Calculated properties

* LaNb₂Ni₉ (#166): r2SCAN nearest neighbours (Ni–Ni) 2.35 Å, nearest neighbours (Nb–Ni) 2.76 Å, nearest neighbours (La–Ni) 2.79 Å
* Ce₂Y₂CI₅ (#12): r2SCAN+rVV10 nearest neighbours (Y–C) 2.42 Å, nearest neighbours (Ce–C) 2.65 Å, nearest neighbours (Y–I) 3.08 Å, nearest neighbours (Ce–I) 3.19 Å
* Mg₅Ga₄Al₄ (#87): r2SCAN nearest neighbours (Ga–Al) 2.62 Å, nearest neighbours (Mg–Ga) 2.79 Å
* NaRaTaSe4 (P21/m): r2SCAN+rVV10 nearest neighbours (Ta–Se) 2.36 Å, nearest neighbours (Na–Se) 3.05 Å, nearest neighbours (Ra–Se) 3.29 Å
* Pb₅MnS₆ (#12): r2SCAN+rVV10 nearest neighbours (Mn–S) 2.63 Å, nearest neighbours (Pb–S) 2.84 Å
* SrInGa2 (Pnma): r2SCAN nearest neighbours (Ga–Ga) 2.51 Å, nearest neighbours (In–Ga) 2.74 Å, nearest neighbours (Sr–Ga) 3.32 Å
* K₃Ho₃NpS₈ (#166): r2SCAN+rVV10 nearest neighbours (Np–S) 2.71 Å, nearest neighbours (Ho–S) 2.73 Å, nearest neighbours (K–S) 3.18 Å
* MgPt₂Ga₂ (#59): r2SCAN nearest neighbours (Pt–Ga) 2.55 Å, nearest neighbours (Mg–Pt) 2.65 Å
* Co₇Ni₂ (#162): r2SCAN nearest neighbours (Co–Co) 2.46 Å, nearest neighbours (Co–Ni) 2.47 Å
* La₂MgPd₄As₃ (#115): r2SCAN nearest neighbours (Pd–As) 2.47 Å, nearest neighbours (Mg–Pd) 2.61 Å, nearest neighbours (La–As) 3.20 Å
* high-temperature cubic Ni₃Sn: r2SCAN nearest neighbours (Ni–Ni) 2.54 Å, nearest neighbours (Ni–Sn) 2.54 Å
* Pd₈Pt₂Ag (#12): r2SCAN nearest neighbours (Pd–Pd) 2.75 Å, nearest neighbours (Pd–Pt) 2.75 Å, nearest neighbours (Pd–Ag) 2.79 Å
* C₈H₁₀CdCl₂N₄ (#7): r2SCAN+rVV10 nearest neighbours (C–H) 1.08 Å, nearest neighbours (C–N) 1.33 Å, nearest neighbours (Cd–N) 2.24 Å, nearest neighbours (Cd–Cl) 2.43 Å
* Sr2RuCu3Ge4 (P-4m2): r2SCAN nearest neighbours (Cu–Ge) 2.47 Å, nearest neighbours (Ru–Ge) 2.47 Å, nearest neighbours (Sr–Cu) 3.22 Å
* ZrNiRhCu (Pmmm): r2SCAN nearest neighbours (Ni–Cu) 2.66 Å, nearest neighbours (Zr–Rh) 2.66 Å
* Y₅RhPt₂ (#55): r2SCAN nearest neighbours (Y–Rh) 2.73 Å, nearest neighbours (Y–Pt) 2.98 Å